Computed values

According to r²SCAN, Li5Hg3 [Cmmm] has a width of the hyperbolic region of 0.00 eV and a ⟨ε_2^inter⟩ (800–2500 nm) of 41.

At the r²SCAN level, Cu8Sb [I4/mmm] shows a width of the hyperbolic region of 0.00 eV and a ⟨ε_2^inter⟩ (800–2500 nm) of 43.